Relaxed structures from a DFT study of the reaction SiH4* → SiH3* + H* on Si-terminated NiSi2(111) precovered with 7.8 CO per nm²

They can include metastable forms and reference structures, such as a clean host or a free molecule. Learned potentials proposed many of the starting structures, and made any amorphous part.

A slab (C9Ni36O9Si72), relaxed in rev-vdW-DF2 with the first 54 atoms held:
126
Lattice="11.5344 0 0 -5.7672 9.9891 0 0 0 30" pbc="T T F"
Si 0 2.22 6
Si 3.845 2.22 6
Si 7.69 2.22 6
Si -1.922 5.55 6
Si 1.922 5.55 6
Si 5.767 5.55 6
Si -3.845 8.879 6
Si 0 8.879 6
Si 3.845 8.879 6
Ni 1.922 1.11 6.785
Ni 5.767 1.11 6.785
Ni 9.612 1.11 6.785
Ni 0 4.44 6.785
Ni 3.845 4.44 6.785
Ni 7.69 4.44 6.785
Ni -1.922 7.769 6.785
Ni 1.922 7.769 6.785
Ni 5.767 7.769 6.785
Si 0 0 7.57
Si 3.845 0 7.57
Si 7.69 0 7.57
Si -1.922 3.33 7.57
Si 1.922 3.33 7.57
Si 5.767 3.33 7.57
Si -3.845 6.659 7.57
Si 0 6.659 7.57
Si 3.845 6.659 7.57
Si 1.922 1.11 9.139
Si 5.767 1.11 9.139
Si 9.612 1.11 9.139
Si 0 4.44 9.139
Si 3.845 4.44 9.139
Si 7.69 4.44 9.139
Si -1.922 7.769 9.139
Si 1.922 7.769 9.139
Si 5.767 7.769 9.139
Ni 0 0 9.924
Ni 3.845 0 9.924
Ni 7.69 0 9.924
Ni -1.922 3.33 9.924
Ni 1.922 3.33 9.924
Ni 5.767 3.33 9.924
Ni -3.845 6.659 9.924
Ni 0 6.659 9.924
Ni 3.845 6.659 9.924
Si 0 2.22 10.709
Si 3.845 2.22 10.709
Si 7.69 2.22 10.709
Si -1.922 5.55 10.709
Si 1.922 5.55 10.709
Si 5.767 5.55 10.709
Si -3.845 8.879 10.709
Si 0 8.879 10.709
Si 3.845 8.879 10.709
Si -1.888 3.326 12.264
Si 1.931 3.292 12.282
Si 5.784 3.283 12.293
Si 0.043 6.646 12.261
Si 3.867 6.627 12.279
Si 7.7 6.629 12.272
Si -1.898 9.943 12.285
Si 1.965 9.988 12.278
Si 5.766 9.958 12.283
Ni 5.784 5.493 13.038
Ni -1.884 5.551 13.021
Ni -0.004 2.177 13.089
Ni 3.835 2.159 13.076
Ni 7.752 2.229 13.073
Ni 1.946 5.513 13.057
Ni -3.85 8.843 13.054
Ni 3.853 8.844 13.087
Ni 0.066 8.851 13.069
Si 5.812 1.095 13.79
Si 0.009 4.417 13.818
Si 5.779 7.698 13.837
Si -1.889 7.767 13.789
Si 1.902 1.057 13.888
Si 9.617 1.077 13.919
Si 3.864 4.39 13.851
Si 7.735 4.456 13.877
Si 1.952 7.715 13.889
Si 3.798 2.113 15.411
Si 0.003 2.259 15.442
Si 7.711 2.337 15.444
Si 5.761 5.404 15.429
Si -1.864 5.635 15.371
Si 1.922 5.563 15.423
Si -3.838 8.848 15.425
Si 0.095 8.844 15.44
Si 3.839 8.874 15.449
Ni 5.83 1.112 16.061
Ni 0.004 4.457 16.144
Ni 5.763 7.664 16.119
Ni -1.87 7.84 16.079
Ni 3.822 4.3 16.168
Ni 7.76 4.533 16.247
Ni 1.871 1.038 16.311
Ni 9.652 1.091 16.319
Ni 2 7.701 16.333
Si -3.767 6.726 16.845
Si 7.667 0.074 16.87
Si 1.883 3.442 16.947
Si -1.882 3.484 16.947
Si 3.908 6.518 16.892
Si 5.758 9.857 16.865
Si -1.845 9.981 16.903
Si -0.053 6.64 17.01
Si 5.245 2.896 17.382
C 6.702 4.088 17.894
C 1.754 1.931 18.099
C 9.592 1.98 18.12
C 1.989 8.651 18.133
C 5.652 9.337 18.643
C 4.013 6.202 18.719
C -3.489 7 18.668
C 4.464 0.374 18.76
C 4.708 1.939 19.008
O 6.844 4.544 18.993
O 1.579 1.604 19.226
O 9.505 1.651 19.254
O 2.059 8.362 19.276
O -1.112 9.53 19.605
O 5.509 9.011 19.737
O 4.131 6.008 19.845
O -3.335 7.267 19.774
O 4.732 2.388 20.125
